[DD-RSH-CAM] Al7BN8 (Cm), Mn-on-Al substitution, ordered compound, not a random alloy, Wyckoff site 4b, 4 × N at d_avg = 1.90 Å: shortest Mn–N separation, defect charge +3 = 1.77 Å, displacement of Mn from the lattice site in charge state +3 = 0.12 Å, shortest Mn–N separation, defect charge +2 = 1.74 Å, displacement of Mn from the lattice site in charge state +2 = 0.16 Å, shortest Mn–N separation, defect charge +1 = 1.81 Å, displacement of Mn from the lattice site in charge state +1 = 0.12 Å
[HSE06 hybrid DFT] YAl3N4 (Cm), Mn-on-Al substitution, atomically ordered alloy, substitution at the 2a Wyckoff site, 4 neighbouring N atoms, average site–N distance 1.95 Å: shortest Mn–N separation, defect charge +3 = 1.72 Å, displacement of Mn from the lattice site in charge state +3 = 0.21 Å, shortest Mn–N separation, defect charge +1 = 1.78 Å, displacement of Mn from the lattice site in charge state +1 = 0.06 Å, shortest Mn–N separation, defect charge 0 = 1.86 Å, displacement of Mn from the lattice site in charge state 0 = 0.08 Å